DFT results

C vacancy near the interface of SiO2 on 4H-SiC(11-20), 0.8 Å into the 4H-SiC from interface 2, at a site bonded to 1 O + 3 Si by TASK (remark: one site in one model; a charge may be bound only by the small cell; an unsure charge correction; the same calculation in HSE06 missed its lab check) → disproportionation energy U_eff for 2 D^q → D^(q+1) + D^(q−1), q = -2 -3.38 eV
a free-standing (111) film of 4 cation layers cut from polar orthorhombic (Pca21) ZrO2, polar axis c, 1×2 cell, with 1 × (O²⁻ added on the positive face and O²⁻ taken off on the negative face) per 92 Å² cell by r2SCAN+rVV10 (remark: not checked against measurements) → surface stress fxx (x along the 7.17 Å cell edge, tensile > 0) 3.89 N/m, in-plane surface stress normal to the 7.17 Å lattice vector (positive = tensile) 2.53 N/m, absolute value of the shear surface stress τxy with x parallel to the 7.17 Å lattice vector 0.05 N/m
(101) face of alpha-cristobalite SiO₂ carrying 4.9 hydroxyls per square nanometre as single silanols, surface O atom (bonded to H and Si, and to La of the adsorbate; 0.1 Å above the adsorbate-free surface's top heavy atom) beside intact adsorbed LaCp3, at a coverage of 0.61/nm² by r2SCAN+rVV10 → r(O-H) 0.97 angstrom, r(O-Si) 1.64 angstrom, surface–adsorbate O–La bond length 2.64 angstrom
MeOH adsorbed on bare wurtzite ZnO(10-10), associative (non-dissociative) adsorption at 0.75 nm⁻² by HSE06-D3//r2SCAN+rVV10 → adsorption energy (negative if bound) -1.35 eV
C15 CaPt₂ (#227), geometry optimized at the r²SCAN level by r2SCAN+SOC → resistivity–mean free path product, constant-λ approximation 12.6 ×10⁻¹⁶ Ω m²
Dy-doped monoclinic ZrO₂ (P21/c) with Dy on 6.25% of cation sites and charge-compensating vacancies on 1.56% of O sites, fully relaxed Zr₃₀Dy₂O₆₃ supercell, one special quasi-random structure by DFT-r2SCAN → εr^S (static, mean) 19.8, lowest principal clamped static permittivity ε^S 16.8, intermediate principal static dielectric constant at constant strain 20.4, highest principal component of the static clamped-strain permittivity 22.1
interstitial H₂ in low-density a-InGaZnO₄ (5.53 g/cm³), mean over sites next to voids by HISS (remark: a learned potential made the glass; not checked against measurements) → minimum energy barrier for one H₂ hop to another site at charge 0 0.61 eV, minimum energy barrier for a single hop from H₂ to one H on a metal atom plus a hydroxyl, charge 0 0.78 eV
amorphous In-Ga-Zn oxide (In:Ga:Zn = 5:1:3), O atom (neighbours Zn at 1.96 Å (which has 4 O), In at 2.09 Å (6 O), In at 2.17 Å (3 O), In at 2.55 Å (6 O); 4.23 Å from the defect) at an O vacancy holding one H (charge 0; as H on metal; the missing O was bonded to 2 In, 1 Ga and 1 Zn; nearest metals Ga at 2.0 Å, In at 2.1 Å, In at 2.2 Å, Zn at 2.4 Å and In at 3.4 Å) by LAK on r2SCAN geometries (remark: not checked against measurements; a learned potential made the glass; this form is never the stable one in HSE06) → oxygen-17 isotropic hyperfine coupling (HFC) -28.8 MHz, principal value of A(¹⁷O) with the smallest magnitude -18.9 MHz, ¹⁷O hyperfine principal value (intermediate in magnitude) -19.1 MHz, ¹⁷O HFC tensor principal value of greatest magnitude -48.5 MHz
In-Ga-O in the amorphous phase (In:Ga at. ratio 2:1), In atom (bonded to 6 O at 2.05 to 2.59 Å), defect-free, melt-quenched sample 2 by HSE06 on r2SCAN geometries (remark: such values missed their lab check, which had only other elements; a learned potential made the glass) → ¹¹⁵In quadrupole coupling C_Q (eQV_zz/h) -204 MHz
Cl in place of one Si atom 1.9 Å below the Si-terminated PtSi(011) surface, axes b < a < c by rev-vdW-DF2 (remark: this method missed its lab check on pure metals; metastable, as a structure with a displaced host atom lies over 1 eV lower) → Cl-for-Si substitutional energy with μ(Cl) = E(HCl, gas) − ½E(H₂, gas) and μ(Si) = E(solid Si) per atom 3.30 eV, ΔE_seg (this site minus the equivalent site at 5.1 Å depth) 0.29 eV
beta-Si₃N₄, Hᵢ-Oᵢ associate, net spin moment: 0 μB for charge +1, 1 μB for charge 0 by HISS (remark: a lower electronic state was found; one charge is never the lowest (negative U); such values missed their lab check) → energy released on relaxing charge state +1 from the equilibrium geometry of charge state 0 to its own 3.13 eV, mean number of phonons emitted (Huang–Rhys factor) on relaxing in charge state +1 from the charge 0 geometry 27, ħΩ (charge +1, +1/0 configuration coordinate) 113 meV, energy released on relaxing charge state 0 from the equilibrium geometry of charge state +1 to its own 4.33 eV, mean number of phonons emitted (Huang–Rhys factor) on relaxing in charge state 0 from the charge +1 geometry 75, ħΩ (charge 0, +1/0 configuration coordinate) 56 meV
wurtzite AlN with Mg on 12.5% of the cation sites and W on 4.17% of the cation sites, stress-free, one quasi-random Al40Mg6W2N48 cell, single domain by DFT (LDA) (remark: the same calculation in r2SCAN+rVV10 missed its lab check) → piezoelectric tensor component d33 10.7 pm/V, piezoelectric tensor component d31 -3.9 pm/V, piezoelectric tensor component d15 -3.1 pm/V, d33,f piezo coefficient of a clamped thin film (c-axis direction) 7.45 pm/V
the product complex of the gas-phase abstraction Pt(acac)2 + OH → Pt(CH3C(O)CHC(CH2)O)(acac) + H2O, doublet; acac: acetylacetonate by r2SCAN-D4//ωB97X-D3(BJ) (remark: not checked against measurements) → H − H(separated reactants) at 298 K -135.1 kJ mol⁻¹
post-reaction complex in the gas-phase reaction of SiCl(CH₃)₃ with Si(O)(OSiH₃)₃ to give SiCl(CH₂)(CH₃)₂ and Si(OH)(OSiH₃)₃, doublet; second reactant: a molecular model of a non-bridging oxygen, which is an Si-O radical; surface modeled: silica by r2SCAN-D4//ωB97X-D3(BJ) (remark: not checked against measurements) → H − H(separated reactants) at 298 K -109.4 kJ mol⁻¹
pair of neutral Ne and Br atoms in vacuum, screened-to-unscreened ratio of the internuclear potential, for the lowest state found by scalar-relativistic r2SCAN (remark: not checked against measurements) → screening function of the repulsive pair potential at 1 Å 0.0111, screening function of the repulsive pair potential at 1.1 Å 0.00793, screening function of the repulsive pair potential at 1.2 Å 0.00581, screening function of the repulsive pair potential at 1.3 Å 0.00436, screening function of the repulsive pair potential at 1.4 Å 0.00330, screening function of the repulsive pair potential at 1.5 Å 0.00248
amorphous 2:3:1 indium-gallium-zinc oxide, Ga atom (neighbours O at 1.84, 1.85, 1.89 and 1.92 Å; nearest metal Zn at 3.03 Å; 4.39 Å from the defect) at an O vacancy (charge +1; the missing O was bonded to 1 In and 2 Ga; nearest metals Ga at 1.8 Å, Ga at 2.0 Å, In at 2.3 Å, Ga at 3.4 Å and Zn at 3.6 Å) by DFT-r2SCAN (remark: a learned potential made the glass; this form is never the stable one in HSE06) → site-projected s spin magnetisation (PAW sphere) 0.004 electrons, p-orbital spin population in the atom's PAW sphere 0.003 electrons, on-site d spin population (PAW sphere) 0.001 electrons
hydroxylated monoclinic HfO2(-111), with 2.3 terminal OH and 2.3 bridging OH per nm², Hf atom (in Br3Hf; bonded to 3 Br, and to 3 O of the surface) of reacted HfBr4 (split into Br3Hf (on Hf and O) and Br (on Hf)), coverage 0.76 per nm² by PBEsol ΔSCF on r2SCAN+rVV10 geometries (remark: its lab check passed, but had no case like this; other products may be lower; less sure for a transition metal in a compound) → Hf 4f7/2 relative binding energy (substrate line set to zero) 0.78 eV
reaction Rh(EtCp)(CO)2* + O* → Rh(cyclo[C(CHCH3)CHCHCHCH])(CO)2* + OH* on Rh(111) by harmonic transition-state theory on RPBE//rev-vdW-DF2 (remark: the barrier may be too low, as DFT didn't follow the whole path) → base-10 logarithm of the per-site forward rate constant in s⁻¹ at 200 °C and unit coverages 3.5, base-10 logarithm of the per-site forward rate constant in s⁻¹ at 300 °C and unit coverages 5.2, base-10 logarithm of the per-site forward rate constant in s⁻¹ at 400 °C and unit coverages 6.4
acid dissociation [Cu(C₅H₇O₂)(H₂O)₄]⁺(aq) ⇌ [Cu(C₅H₇O₂)(OH)(H₂O)₂](aq) + H₂O + H⁺(aq), ligand, in any protonation state: acetylacetonate by ωB97M-V/SMD//B3LYP-D4 with no outer waters and a literature proton hydration energy (remark: this method missed its lab check; the method's mean absolute error on like measurements is 4.1 log units) → pKa value at 25 °C 7.1, ΔrG° at 25 °C 40.3 kJ mol⁻¹
bond scission in a free Te(SH)₂ molecule to form Te(SH) and SH by r2SCAN-D4//ωB97X-D3(BJ) (remark: not checked against measurements) → ΔE_diss(0 K) 2.13 eV
reaction SiH4* + Cl* → SiH3* + HCl* on Si-terminated C54-TiSi2(111) precovered with 10.3 Cl per nm², periodic surface cell of 1.36 square nanometres by harmonic transition-state theory on RPBE//rev-vdW-DF2 (remark: the surface itself rearranges; the layer rearranges into a lower form than its reference; the layer has a lower arrangement that the search missed; the layer rearranges into a higher form than its reference, and a lower one may exist; may include a further rebuilding of the surface; a lower path may have been missed; only an estimate, as no saddle converged) → base-10 logarithm of the per-site forward rate constant in s⁻¹ at 200 °C and unit coverages -17.5, base-10 logarithm of the per-site forward rate constant in s⁻¹ at 300 °C and unit coverages -12.7, base-10 logarithm of the per-site forward rate constant in s⁻¹ at 400 °C and unit coverages -9.3
germanium (100)-(2×1) surface with one OH group and one hydrogen atom per dimer and the groups lined up on one side of the row, band of the umbrella of CH3 bonded to C (mixed with the wag of CH2 bonded to C and N; 3 modes per cell) at the reacting site after the step O-H* + Hf(NEtMe)4 → O-Hf(NEtMe)3* + HNEtMe, slab model with a cell area of 1.3 nm² by r2SCAN+rVV10 (remark: the product may have lower forms) → proportion of the band due to the named motion 57 %
In-Zn-O in the amorphous phase (In:Zn at. ratio 1:2), O atom (neighbours Zn at 1.96 Å (which has 4 O), In at 2.07 Å (4 O), In at 2.12 Å (6 O), Zn at 2.49 Å (4 O); 2.58 Å from the defect) at interstitial H (charge -1; as H on metal; nearest metals Zn at 1.7 Å, Zn at 1.8 Å, In at 2.1 Å, Zn at 3.1 Å and Zn at 3.7 Å) by LAK ΔSCF on r2SCAN geometries (remark: not checked against measurements; a learned potential made the glass; usually not the lowest form at this charge; without the cell's charged background, about 0.2 eV higher per unit of positive charge) → O 1s core-level shift (CLS) from the mean O binding energy in the pristine film -0.14 eV
the gas-phase reaction Rh(allyl)3 + H2 → Rh(allyl)2H + propene by PBE0-D3(BJ) → modulus of the imaginary harmonic frequency of the transition structure 986 1/cm, H-H distance of the breaking bond at the TS 1.070 angstrom, TS Rh-C bond distance (cleaving bond) 2.276 angstrom, length of the incipient C-H bond at the first-order saddle point 1.557 angstrom, length of the incipient Rh-H bond at the first-order saddle point 1.651 angstrom